Computed values

According to WC, B3 Cr1 Ni2 in Amm2, No. 38 (remark: doubtful: it includes the strain energy of another functional's geometry) has a heat of formation of -0.4 eV/atom. According to r²SCAN, Ga1 Hg1 In1 Te4 in Aem2, No. 39 (remark: doubtful: it includes the strain energy of another functional's geometry) has a heat of formation of -0.4 eV/atom. At the GGA-PBEsol level, ordered Sn₀.₅Si₀.₅O₂ in Pmn2₁, No. 31 shows a heat of formation of -2.2 eV/atom. According to LDA, S7 Sn6 Zn1 in I-4m2, No. 119 has a heat of formation of -0.3 eV/atom. At the GGA-PBEsol level, Al2AsSb in P-4m2 shows a heat of formation of -0.2 eV/atom. According to WC, Ge1 Hg1 Ni4 in P-6m2, No. 187 has a heat of formation of -0.1 eV/atom. At the GGA-PBEsol level, Sr2ScNbO6 in I4/mmm shows a heat of formation of -3.2 eV/atom. At the BLYP level, ordered Hg₀.₈Zn₀.₂S in R3m, No. 160 shows a heat of formation of -0.4 eV/atom. At the MACE-MPA-0 (machine-learned potential) level, copper manganese arsenide (MnCuAs) in Pmm2, No. 25 shows a heat of formation of -0.1 eV/atom. At the GGA-PBE level, Ba2 O6 Pb1 Ti1 in Amm2, No. 38 (remark: doubtful: it includes the strain energy of another functional's geometry) shows a heat of formation of -2.3 eV/atom. According to r²SCAN, C4 Hf1 Mo1 Ta2 in R3m, No. 160 has a heat of formation of -0.7 eV/atom. At the MACE-MPA-0 (machine-learned potential) level, Pt3 Se5 Te1 in P3m1, No. 156 (remark: doubtful: it includes the strain energy of another functional's geometry) shows a heat of formation of -0.3 eV/atom. According to r²SCAN, Co1 Fe2 Ni5 in Pmmm, No. 47 (remark: doubtful: it includes the strain energy of another functional's geometry) has a heat of formation of -0.1 eV/atom. According to rVV10, TiWN in P3m1 has a heat of formation of -0.8 eV/atom. According to LDA, Co7 Ni1 in Pmm2, No. 25 (remark: doubtful: it includes the strain energy of another functional's geometry) has a heat of formation of 0.0 eV/atom. At the SCAN level, C3 Tl4 in R-3m, No. 166 (remark: doubtful: it includes the strain energy of another functional's geometry) shows a heat of formation of 1.6 eV/atom. At the PW91 level, Ag1 Al4 Ni2 Rh1 in P4/mmm, No. 123 (remark: doubtful: it includes the strain energy of another functional's geometry) shows a heat of formation of -0.5 eV/atom. At the GGA-PBE level, F3 Nb1 Rb1 in Pm-3m, No. 221 (remark: doubtful: a missing or small moment may come from starting with too little spin, or none) shows a heat of formation of -2.1 eV/atom. At the PET-OMat-S (machine-learned potential) level, ordered GaP₀.₂₅As₀.₅Sb₀.₂₅ in P1, No. 1 (P1 order with 80% unlike pairs) shows a heat of formation of -0.3 eV/atom. According to MACE-MPA-0 (machine-learned potential), In1 Pb1 Se1 in R-3m, No. 166 (remark: doubtful: it includes the strain energy of another functional's geometry) has a heat of formation of -0.2 eV/atom. At the PBE+D4 level, Al3As2Sb in I-4m2 shows a heat of formation of -0.3 eV/atom. According to r²SCAN, an isolated sheet of S4 Ta1 W1 (remark: doubtful: it includes the strain energy of another functional's geometry) has a heat of formation of -1.1 eV/atom. According to GGA-PBEsol, C12 Cd1 Li1 in P6/mmm, No. 191 (remark: doubtful: it includes the strain energy of another functional's geometry) has a heat of formation of 0.2 eV/atom. According to GGA-PBEsol, Ag1 Fe1 Li1 Ni3 O8 in R3m, No. 160 has a heat of formation of -1.0 eV/atom. According to GGA-PBE, Al1 As3 Ga1 In1 in Cm, No. 8 has a heat of formation of -0.3 eV/atom. According to PET-OMat-S (machine-learned potential), Al1 As1 B1 Sb1 in R3m, No. 160 has a heat of formation of 0.0 eV/atom. According to LDA, B3 N4 Sc1 in P-6m2, No. 187 (remark: doubtful: it includes the strain energy of another functional's geometry) has a heat of formation of -0.3 eV/atom. At the GGA-PBEsol level, Au1 Bi1 O6 V2 in Pmm2, No. 25 shows a heat of formation of -1.6 eV/atom. At the rVV10 level, ordered Sn₀.₆Ge₀.₄ in R-3m, No. 166 shows a heat of formation of 0.2 eV/atom. At the GGA-PBEsol level, Cu1 Te2 Zn1 in P4/mmm, No. 123 shows a heat of formation of -0.1 eV/atom. At the PET-MAD-S 1.6 (machine-learned potential) level, an isolated sheet of Pt3 Se4 Te2 (remark: doubtful: it includes the strain energy of another functional's geometry) shows a heat of formation of -0.4 eV/atom. At the rSCAN level, Ca1 Fe4 Hg1 O8 in R3m, No. 160 (remark: doubtful: it includes the strain energy of another functional's geometry) shows a heat of formation of -1.6 eV/atom.